rock-salt rubidium iodide (Fm-3m, No. 225) was studied in PBE0, where its formation energy equals -1.67 eV/atom. In experiments on RbI (Fm-3m), the formation enthalpy is -79 kcal/mol (298 K).